| compound | space group | case | method | remark | local spin population from Voronoi analysis [electrons] |
|---|---|---|---|---|---|
| diamond cubic Si | Fd-3m | Ag on Si's site, charge -1, spin 1, about C3v symmetry, nucleus: Si with 4 Si at 2.36 Å, 7.69 Å from the atom with the most spin, mean of 6 alike | PBEsol on HSE06 geometries | the ground state is unsure | 0.016 |